We ran TASK on monoclinic Ge6SnSi3C6 (Pm, monoclinic) and found that its theoretical energy band gap is 0.7 eV. When KMnCl3 (Pm-3m) (-2% biaxial strain in the (111) plane) is calculated with HSE06 hybrid DFT, the theoretical energy band gap is 5.4 eV.